First-principles data

With DFT-r2SCAN, we obtain for N on O's site next to a vacancy of Sc in cubic Sc2O3 (Ia-3) (charge +2, on the Sc site with 6 O at 2.08 to 2.16 Å) a Bader charge of Sc (mean over 2 atoms 3.1 Å from the defect's centre) of 2.02 e, a Bader charge of O (one atom 3.2 Å from the defect's centre) of -1.30 e, a Bader charge of O (one atom 3.3 Å from the defect's centre) of -1.40 e, a Bader charge of O (one atom 3.4 Å from the defect's centre) of -1.40 e, a Bader charge of Sc (one atom 3.5 Å from the defect's centre) of 2.06 e and a Bader charge of Sc (one atom 3.6 Å from the defect's centre) of 2.06 e.